compound	symmetry	system	functional	remark	result
tetragonal (P42/nmc) HfO2 with Cd on 6.25% of the cation sites and compensating vacancies on 3.12% of the O sites	-	stress-free, one quasi-random Hf30Cd2O62 cell	GGA-PBEsol	the same calculation in r2SCAN+rVV10 missed its lab check; the tetragonal cell is distorted, and is tetragonal only on average	mean static permittivity (at fixed strain) 28.0; lowest principal static permittivity (at fixed strain) 24.7; middle principal static permittivity (at fixed strain) 28.2; highest principal static permittivity (at fixed strain) 30.9
the reaction Ti(NH)Br4* → Ti(NH)Br3* + Br* on N/Ti-terminated TiN(100)	-	-	optB88-vdW//rev-vdW-DF2	the same calculation in rev-vdW-DF2 missed its lab check	activation barrier from the adsorbed reactant 0.35 eV
a free-standing (001) film of 6 cation layers cut from tetragonal (P42/nmc) HfO2	-	indexed on a 3.6 × 3.6 × 5.2 Å cell, 2×1 cell, bare	LDA on r²SCAN+rVV10 geometries	not checked against measurements	energy of the crystal that it was cut from relative to the bulk monoclinic (P21/c) phase 114.6 meV per cation
ZrO₂ (polar orthorhombic Pca2₁) doped with Sc on 6.25% of the cation sublattice and charge-balanced by vacancies on 1.56% of O sites	-	(001) film at +1% biaxial strain, one quasi-random Zr30Sc2O63 cell, single domain, axis 1 the long one and 3 along the polarization as counted from fluorite	r2SCAN meta-GGA	not checked against measurements	elastic constant C44 77 GPa; elastic constant C55 67 GPa; elastic constant C66 99 GPa
a-InGaZnO (In:Ga:Zn = 3:1:1)	-	O atom (neighbours Ga at 1.89 Å (which has 4 O), Zn at 1.91 Å (5 O), In at 2.11 Å (5 O), In at 2.29 Å (5 O)), defect-free, quenched sample 4	r2SCAN meta-GGA	not checked against measurements; a learned potential made the glass	initial-state O 1s binding-energy shift (relative to its element's mean in the defect-free film) 0.40 eV
Ga₂O₃ (amorphous)	-	Ga atom (bonded to 4 O; to 5 O without the defect; 2.91 Å from the defect) at interstitial H (charge -1; as H on metal; nearest metals Ga at 1.5 Å, Ga at 2.9 Å, Ga at 2.9 Å, Ga at 3.0 Å and Ga at 3.0 Å)	r2SCAN meta-GGA	not checked against measurements; a learned potential made the glass; usually not the lowest form at this charge; includes a lasting rearrangement of the glass; without the cell's charged background, about 0.2 eV higher per unit of positive charge; with the core hole its sign may differ	initial-state Ga 1s binding-energy shift (relative to its element's mean in the defect-free film) 0.20 eV; initial-state Ga 1s binding-energy shift (relative to the same atom without the defect) 0.31 eV
InAs (F-43m) with Zn on 3.7% of the In sites (6.6×10²⁰ cm⁻³)	-	periodic array of neutral dopants, at the undoped r2SCAN+rVV10 lattice, no spin-orbit coupling	r2SCAN meta-GGA	not checked against measurements	number of free holes per dopant 1
O vacancy capturing one H in amorphous In-Ga-O (In:Ga = 1:1)	-	Fermi level at the conduction band minimum, against ½O2 and ½H2	HISS	a learned potential made the glass; not checked against measurements; some of its traps are shallow in r2SCAN, and may ionise in a larger cell	standard deviation over sites of the formation energy (charge -1) 0.55 eV
an extra Mo atom in organosilicate glass (SiCOH) with one methyl group to each Si	-	Fermi level at mid-gap	DD-PBE0 on r²SCAN geometries	not checked against measurements; the glass is a bond-switching model; a higher charge may be more stable	most stable charge state 1 e
cubic dysprosium(III) oxide	-	interstitial P	HSE06 hybrid DFT	a lower state may be missing; this method missed its lab check	highest stable charge 5 e; lowest stable charge -3 e
InGaZnO₄ (amorphous)	-	Zn atom (neighbours O at 1.87, 1.99, 2.00 and 2.02 Å; H at 1.84 Å; nearest metal Zn at 2.82 Å; 1.84 Å from the defect) at an O vacancy holding two H (charge +1; as two H on metals; the missing O was bonded to 2 In, 1 Ga and 1 Zn; nearest metals Ga at 2.1 Å, In at 2.2 Å, Zn at 2.3 Å, In at 2.5 Å and Zn at 3.2 Å)	LAK on r²SCAN geometries	a learned potential made the glass; the structure isn't a minimum in HSE06; this form is never the stable one in HSE06	net s spin on the atom (in its PAW sphere) -0.013 electrons; net p spin on the atom (in its PAW sphere) -0.007 electrons; net d spin on the atom (in its PAW sphere) 0.090 electrons
Cu₂O(100) with 5.6×10¹⁴ cm⁻² bridging OH (copper native oxide model)	-	reaction O-H* + RuO4 → O-RuO3(OH)*, 1.43 nm² cell, gas at 10 Pa	transition-state theory on optB88-vdW//r²SCAN+rVV10	r2SCAN+rVV10 missed its lab check on sticking probabilities; a lower path may exist; a structure isn't fully relaxed; an electron probably moves on adsorption; its electronic state is in doubt; the path was followed in a higher electronic state	Arrhenius activation energy of the reaction from the adsorbed state (250 °C) 0.91 eV; log10 of the rate constant of the reaction from the adsorbed state in s⁻¹ (250 °C) 3.7; log10 of the forward rate per site in s⁻¹, ignoring the reverse reaction (250 °C) 3.6
gaseous NiBr(NH2)	-	name: amidobromonickel	PBE0-D3(BJ)//ωB97X-D3(BJ)	not checked against measurements	vertical electron affinity 1.92 eV; adiabatic electron affinity 1.96 eV; anion vertical detachment energy 2.00 eV
wurtzite aluminium nitride	P6₃mc, No. 186	Cd atom occupying an Al lattice site, in its lowest form at each charge	r2SCAN meta-GGA	not checked against measurements	lowest principal value of the elastic dipole (positive if it expands the crystal) (charge 0) 9.3 eV; middle principal value of the elastic dipole (positive if it expands the crystal) (charge 0) 15.0 eV; highest principal value of the elastic dipole (positive if it expands the crystal) (charge 0) 15.0 eV
sublimation Ga2(OtBu)2(Me)2Cl2(s) → Ga2(OtBu)2(Me)2Cl2(g)	-	molecular crystal, space group P21/c, 2 formula units per primitive cell	r²SCAN-D4//rev-vdW-DF2	the same calculation in rev-vdW-DF2 missed its lab check on differences between like compounds	static sublimation energy (no vibrations) 96.5 kJ/mol; sublimation enthalpy at 298 K (estimated as the static energy minus 2RT) 91.6 kJ/mol; D4 dispersion part of the static sublimation energy 59.6 kJ/mol
gaseous Rh(acac)(cod)⁺	-	doublet, cation of: (acetylacetonato)(1,5-cyclooctadiene)rhodium	ωB97X-D3(BJ)	-	Rh-O distance (center to ligand) 1.988 Å; shortest Rh-C distance (center to ligand) 2.198 Å; longest Rh-C distance (center to ligand) 2.213 Å; O-Rh-O angle 93 degrees; O-Rh-cod angle 134 degrees
alpha-PbO₂-type polymorph of TiO₂ with 1 zinc and 1 tungsten co-substituted for titanium in every 8 formula units	-	lowest arrangement found, stress-free	r²SCAN+rVV10	this method missed its lab check; these methods wrongly put other TiO2 phases below rutile; the α-PbO2-type cell's phonons weren't tested	energy relative to the rutile phase -31.3 meV per formula unit
amorphous Si₃N₄ with surface densities of 4.3 NH₂ and 4.3 NH per nm²	-	reaction N-H* + Hf(MeCp)2Me(OMe) → N-Hf(MeCp)2Me* + MeOH (Hf(MeCp)2Me(OMe) = methoxo(methyl)bis(methylcyclopentadienyl)hafnium) at a full inhibitor layer of butanal (bound by butanal → C4H8O*; 0.9 per nm²), 1.16 nm² cell	rev-vdW-DF2//r²SCAN+rVV10	not checked against measurements; its edge-sharing tetrahedra may be unusually reactive; one patch of a glass that a learned potential made; the slab has a lower form	transition-state energy (relative to the separated reactants) 0.29 eV; activation barrier (from the adsorbed state) 1.27 eV; shift of the transition-state energy by the inhibitor (inhibited less uninhibited surface, each at its best site) 0.21 eV; reaction energy (from the separated reactants to the adsorbed products) -0.27 eV; reaction energy (from the separated reactants to the separated products) 0.19 eV
CH2OH adsorbed on Ru(0001) precovered with 1.3 PhEt per nm²	-	1.59 nm² cell, PhEt: ethylbenzene	rev-vdW-DF2	this method missed its lab check on clean surfaces	formation energy (against CH4(g), H2O(g) and H2(g)) 0.85 eV
Cl-for-S substitution in a freestanding 1T-phase SnS₂ monolayer	-	-	r²SCAN+rVV10	a shallow level, mostly set by the cell's size; depends on the cell's size; such values missed their lab check	transition level above valence band (+1/0) 1.56 eV; transition level below conduction band (+1/0) 0.40 eV; transition level relative to the vacuum level (+1/0) -5.56 eV
C segregated to the coincidence interface between Ru(0001) and O-terminated alpha-quartz SiO₂(0001)	-	substituting for Ru 1.5 Å from the interface plane, one solute atom per 0.82 nm², matched at 13:4 surface cells, rotated by 13.9°, SiO2 strained by -0.9% and -0.9%	r2SCAN meta-GGA	not checked against measurements; an idealized interface, with no sites tried inside the SiO2; the solute relaxes over 1 Å off that site	segregation energy from an interstitial site in bulk Ru (negative if bound) -0.89 eV
Ir_4 cluster on α-cristobalite SiO₂(101) with 4.9 Si-CH₃ groups per nm²	-	lowest form found, unreacted with the surface	rev-vdW-DF2	the same calculation in r2SCAN+rVV10 missed its lab check; rests on an intact structure that is metastable against reacting with the surface; a cluster changed between flat and heaped in this method	binding energy per atom against isolated adatoms (positive if bound) 3.63 eV; energy to detach one atom as an isolated adatom 5.17 eV; energy per atom relative to the bulk metal 3.62 eV; binding energy per atom against free atoms (positive if bound) 4.09 eV; energy to split into adsorbed clusters of 2 and 2 atoms 4.82 eV
gaseous MoO2F2	-	name: difluorodioxomolybdenum	ωB97X-D3(BJ)	-	zero-point energy 0.311 eV; lowest harmonic wavenumber 190 cm-1; highest harmonic wavenumber 1120 cm-1
clean W(110)	-	reaction SiH2Cl2 → SiH2Cl* + Cl* (dissociative adsorption), 1.13 nm² cell	r²SCAN+rVV10	-	zero-point correction to the activation barrier (from the adsorbed state) -0.02 eV; zero-point correction to the transition-state energy (relative to the separated reactants) -0.06 eV; zero-point correction to the adsorption energy before reaction -0.04 eV; zero-point correction to the reaction energy (from the separated reactants to the product) -0.07 eV